First-principles data

Calculations on an O atom (bonded to 2 In and 1 Ga; 3.86 Å from the defect) at interstitial H (charge -1; as a hydroxyl; nearest metals Ga at 2.4 Å, Zn at 2.6 Å, Ga at 2.6 Å, In at 2.7 Å and In at 2.9 Å) in a-InGaZnO4 (cooling rate 3 K/ps) with r2SCAN (remark: such values missed their lab check; a learned potential made the glass; metals trap two of the electrons, and in HSE06 such forms are almost never as stable as charge +1; includes a lasting rearrangement of the glass) yield a C_Q(¹⁷O) of 5.35 MHz and an asymmetry parameter of the nuclear quadrupole interaction of 0.15.